When Ti₂Ge [I4/mcm] is calculated with DFT-PBEsol, the resistivity at 300 K is 26.9 μΩ cm.
We ran DFT (r2SCAN) on V2NAs [P63/mmc] and found that its resistivity at 300 K is 61.7 μΩ cm.
When CaSc2AlO [P4/mmm] is calculated with DFT-PBEsol, the resistivity at 300 K is 27.6 μΩ cm.
We ran DFT (r2SCAN) on MoWTaHf [Pmmm] (constrained to the TiTaWMo lattice) and found that its resistivity at 300 K is 10.8 μΩ cm.